First-principles data

[r²SCAN] Si3Ge3N8 (C2, No. 5) (remark: doubtful): directionally averaged hole effective mass (harmonic mean) = 1.391 m_e
[LDA] WSSe (P-3m1), sheet, 1 layer: directionally averaged hole effective mass (harmonic mean) = 0.456 m_e
[PBE+D3(BJ)] Al5InP5As (R3, No. 146): directionally averaged hole effective mass (harmonic mean) = 0.419 m_e
[PBEsol] AlInGa2O6 (Cm, No. 8) (remark: doubtful): directionally averaged hole effective mass (harmonic mean) = 0.744 m_e
[PBEsol] YScAl2N4 (P1, No. 1): directionally averaged hole effective mass (harmonic mean) = 0.469 m_e, excess enthalpy over a mechanical mixture of C2/m YSc3N4 and C2/m YAl3N4 = 62.17 meV per atom
[WC] Li2TaNbO6 (R-3, No. 148): directionally averaged hole effective mass (harmonic mean) = 1.721 m_e
[PBEsol] CdZrO3 (R32): directionally averaged hole effective mass (harmonic mean) = 1.536 m_e, isotropic shear modulus μ (Hill approximation) = 41.11 GPa, Young's modulus E in the Hill approximation = 113.1 GPa, elastic tensor component C11 = 232.4 GPa, elastic tensor component C12 = 149.3 GPa, elastic tensor component C13 = 105.7 GPa
[rVV10] Tl2O (R-3m, No. 166), 2D sheet, 2 layers: directionally averaged hole effective mass (harmonic mean) = 0.378 m_e
[optB88-vdW] NaLiTaNbS6 (R3, No. 146): directionally averaged hole effective mass (harmonic mean) = 1.058 m_e
[PBE+D3] Sb2OTe2 (C2/m, No. 12), 2D sheet, 1 layer: directionally averaged hole effective mass (harmonic mean) = 0.508 m_e
[PBE] KNaAlGaTe4 (I222, No. 23): directionally averaged hole effective mass (harmonic mean) = 0.568 m_e
[rev-vdW-DF2] alpha-MoO3, 2D sheet, 1 layer: directionally averaged hole effective mass (harmonic mean) = 1.194 m_e
[WC] Sc2GaAlO6 (R3, No. 146) (remark: doubtful): directionally averaged hole effective mass (harmonic mean) = 1.294 m_e
[PBEsol] LiBiHf2O6 (R3, No. 146): directionally averaged hole effective mass (harmonic mean) = 2.241 m_e
[PBE+D3(BJ)] 2H-CdI2, 2D sheet, 1 layer: directionally averaged hole effective mass (harmonic mean) = 0.725 m_e
[PBEsol] Al2PAs (Cm): directionally averaged hole effective mass (harmonic mean) = 0.291 m_e
[PBE+D3(BJ)] HfSSe (P21/m, No. 11), 2D sheet, 3 layers: directionally averaged hole effective mass (harmonic mean) = 0.210 m_e
[PBE+D3(BJ)] α-As2Te3, 2D sheet, 2 layers: directionally averaged hole effective mass (harmonic mean) = 0.168 m_e
[PBE] PbCaTi2O6 (I-42m) (remark: doubtful): directionally averaged hole effective mass (harmonic mean) = 1.326 m_e
[PBEsol] Cs5RbAu2Ge8 (Pm) (remark: doubtful): directionally averaged hole effective mass (harmonic mean) = 0.443 m_e
[PBE] KNaTaNbO6 (F-43m) (remark: doubtful): directionally averaged hole effective mass (harmonic mean) = 1.587 m_e
[PBEsol] Ge2HfSi3N8 (Pm, No. 6) (remark: doubtful): directionally averaged hole effective mass (harmonic mean) = 1.381 m_e
[PBEsol] Lu3ScGa2Al2O12 (R3, No. 146): directionally averaged hole effective mass (harmonic mean) = 2.857 m_e
[PBEsol] Be2CdZnSe4 (Cm, No. 8): directionally averaged hole effective mass (harmonic mean) = 0.347 m_e, isotropic shear modulus μ (Hill approximation) = 32.39 GPa, Young's modulus E in the Hill approximation = 83.67 GPa, highest phonon frequency at q = 0 for the cell used in the calculation = 515.7 cm^-1
[PBEsol] Zn5Se3Te2 (Imm2): directionally averaged hole effective mass (harmonic mean) = 0.376 m_e, isotropic shear modulus μ (Hill approximation) = 26.70 GPa, Young's modulus E in the Hill approximation = 69.48 GPa, isotropic Poisson ratio (VRH) = 0.301, v_L (polycrystal) = 4.114 km/s
[PBE+U] Ca2ZnCoSi4O12 (C2, No. 5) (remark: doubtful): directionally averaged hole effective mass (harmonic mean) = 9.335 m_e
[LDA] BaS2 (C2/c, No. 15): directionally averaged hole effective mass (harmonic mean) = 1.374 m_e, highest phonon frequency at q = 0 for the cell used in the calculation = 463.5 cm^-1
[PBE+D3(BJ)] P2S3 (P-1, No. 2): directionally averaged hole effective mass (harmonic mean) = 1.009 m_e
[LDA] Al5PAs3Sb (Cm, No. 8): directionally averaged hole effective mass (harmonic mean) = 0.342 m_e
[PBEsol] Cs4LiAgV2O8 (Cm, No. 8) (remark: doubtful): directionally averaged hole effective mass (harmonic mean) = 7.001 m_e
[PBE+D3] KAgBr2 (P-3m1, No. 164): directionally averaged hole effective mass (harmonic mean) = 1.105 m_e
[PBEsol] Na3I2Cl (C2/c, No. 15) (remark: doubtful): directionally averaged hole effective mass (harmonic mean) = 1.010 m_e